DFT results

PBEsol predicts that the Ti₄FeRh (101) surface in P4/mmm (11.4 Å film) has a D(E) averaged from about 0.2 eV below to about 0.2 eV above E_F of 0.920 states/eV per atom.
HSE06+D3 predicts that a sheet of NiO2 in P63mc (3 layers) has an electron affinity χ of 6.84 eV.
r2SCAN gives Se substituting for Te (site 1 of 4) in Cd4ZnSTe4 in R3m (1 in 16) a unit-cell parameter a of 4.460 Å, a c-axis length of 54.82 Å, a mean dopant-site bond length (CN = 4) of 2.664 Å and a change in average atomic volume of -1.016 %.
PBEsol predicts that Rb₄IrO₄ in I4/m (remark: not the ground state; without LO-TO splitting) has an ω_max(Γ) of 677 cm-1.
LDA predicts that cadmium incorporated on the indium sublattice (Cd_In) (site 1 of 2) in Ag₂In in P-62m (1 in 9) (remark: doubtful: the k-mesh, or the interpolation on it, may be too coarse) has a D(E) averaged from about 0.4 eV below to about 0.4 eV above E_F of 0.255 states/eV per atom.
HSE06 predicts that a neutral Ge vacancy in Rh3Ge2 in P-3m1 (30-atom cell) (remark: doubtful) has a D(E) averaged from about 0.4 eV below to about 0.4 eV above E_F of 0.321 states/eV per atom.
r2SCAN predicts that carbon incorporated on the oxygen sublattice (C_O) in Cu₆InO₈ in Fm-3m (3.12% C) has a unit-cell parameter a of 9.138 Å, a mean dopant-site bond length (CN = 3) of 1.876 Å and a change in average atomic volume of 0.265 %.
SG4 predicts that the Y₃CuZn₂ (101) surface in P4/mmm (13.2 Å film) has a D(E) averaged from about 0.2 eV below to about 0.2 eV above E_F of 0.948 states/eV per atom.